DFT results

According to PBE, V_{Zr}⁰ in ordered Hf₀.₇₅Zr₀.₂₅N (Cmmm) (supercell size: 32 atoms, reference: pure elements) has a formation energy of 2.04 eV.